At the vdW-DF3-opt1 level, Na replacing Sn in A15 Mo3Sn in Pm-3n (1 in 8) shows a density of states within about 0.4 eV of the Fermi energy of 0.574 states/eV per atom.
According to PBEsol, Ta replacing W (site 1 of 2) in tungsten oxide (W3O8) in P2/c (8.33% Ta) (remark: doubtful: the average over energy may be far from the value at the Fermi level itself, and can even change the other way) has a density of states within about 0.4 eV of the Fermi energy of 0.394 states/eV per atom.
According to r2SCAN+rVV10, the Ti-V-Fe-Co compound TiVFeCo in F-43m has a density of states within about 0.4 eV of the Fermi energy of 0.773 states/eV per atom, a spin polarization near EF of 55.53 % and a maximum site-projected spin moment of 1.546 μB.
According to mTASK, As replacing N in manganese gold nitride (Mn3AuN) in Pm-3m (1 in 8) (remark: not the ground state) has a density of states within about 0.4 eV of the Fermi energy of 0.318 states/eV per atom, a spin polarization near EF of -19.78 %, a net magnetic moment of the simulation cell (spin only) of 92.95 μB and a maximum site-projected spin moment of 4.028 μB.
At the r2SCAN level, Pb replacing In (site 1 of 2) in Cu-In compound Cu15In4 in P4/mmm (12.5% Pb) (remark: doubtful) shows a density of states within about 0.4 eV of the Fermi energy of 0.326 states/eV per atom.
At the HSE12 level, Gd substituting for Y in YIrZn in P31m (1 in 9) shows a density of states within about 0.4 eV of the Fermi energy of 0.356 states/eV per atom, a spin polarization near EF of 2.49 %, a net magnetic moment of the simulation cell (spin only) of 7.105 μB and a maximum site-projected spin moment of 7.092 μB.
According to HSE06, the La-Co-Zn compound La6CoZn2 in P-62m has a density of states within about 0.4 eV of the Fermi energy of 0.962 states/eV per atom.
At the HSE06 level, a neutral vacant Sr site in Sr-La-Ag compound SrLa2Ag in P4mm (32-atom cell) shows a density of states within about 0.4 eV of the Fermi energy of 0.955 states/eV per atom.
At the r2SCAN+rVV10 level, the Sc-Ni-Zn compound Sc6NiZn5 in Cmmm shows a density of states within about 0.4 eV of the Fermi energy of 0.671 states/eV per atom.
According to PBEsol, Ru substituting for Co in Co2AlSi2 in P-3m1 (1 in 12) has a density of states within about 0.4 eV of the Fermi energy of 0.365 states/eV per atom.
At the r2SCAN level, Ga substituting for Zn (site 1 of 3) in YbZn11 in I41/amd (1 in 22) (remark: doubtful) shows a density of states within about 0.4 eV of the Fermi energy of 0.776 states/eV per atom.
According to r2SCAN-L, the Nb-Ir compound NbIr in P4/mmm has a density of states within about 0.4 eV of the Fermi energy of 0.827 states/eV per atom.
According to WC, the Sc-Pd-Zn-In compound Sc2Pd4ZnIn in R-3m has a density of states within about 0.4 eV of the Fermi energy of 0.541 states/eV per atom.
At the optB88-vdW level, Zr replacing Y in yttrium zinc nickel germanide (YZnNiGe2) in I-4m2 (1 in 5) shows a density of states within about 0.4 eV of the Fermi energy of 0.261 states/eV per atom.
At the r2SCAN level, Bi replacing Co in hafnium cobalt silicide (HfCoSi) in Pnma (1 in 8) shows a density of states within about 0.4 eV of the Fermi energy of 0.550 states/eV per atom.
According to LDA, I replacing Te in SnMoSe3Te in P3m1 (1 in 4) has a density of states within about 0.4 eV of the Fermi energy of 0.408 states/eV per atom.
At the HSE06 level, a neutral vacant B site in titanium boride (Ti3B2) in P4/mbm (30-atom cell) shows a density of states within about 0.4 eV of the Fermi energy of 0.767 states/eV per atom.
According to HSE06, a neutral As-on-Pt antisite defect in yttrium platinum arsenide (YPtAs) in P63/mmc (36-atom cell) has a density of states within about 0.4 eV of the Fermi energy of 0.231 states/eV per atom.
At the r2SCAN level, a neutral Al-on-Zn antisite in Pt5ZnAl2 in Cmmm (32-atom cell) shows a density of states within about 0.4 eV of the Fermi energy of 0.187 states/eV per atom.
At the LDA level, the Cu-Zn-Sn compound Cu14ZnSn in Amm2 shows a density of states within about 0.4 eV of the Fermi energy of 0.286 states/eV per atom.
According to r2SCAN, As substituting for N (site 4 of 6) in NbW6CN6 in P3m1 (16.7% As) has a density of states within about 0.4 eV of the Fermi energy of 0.395 states/eV per atom.
At the HSE06 level, a neutral Pt vacancy (site 3 of 4) in MoPt9In2 in P4/mmm (24-atom cell) shows a density of states within about 0.4 eV of the Fermi energy of 0.431 states/eV per atom.
At the r2SCAN level, W replacing Ti (site 2 of 2) in titanium niobium germanide (Ti3NbGe8) in C222 (1 in 6) shows a density of states within about 0.4 eV of the Fermi energy of 0.368 states/eV per atom.
At the r2SCAN+D3(BJ) level, the Zr-Ti-Mo compound ZrTi2Mo in P4/mmm shows a density of states within about 0.4 eV of the Fermi energy of 1.373 states/eV per atom.